Calculated properties

chalcopyrite CuGaSe2 (I-42d) | HSE06 | calculated energy gap 1.39 eV; vs measured: band gap 1.67 eV (chalcopyrite, direct)